compound; space group; functional; formation energy [eV per atom]
Mo4Zr3HfN4; I4mm, tetragonal; DFT (r2SCAN); -1.28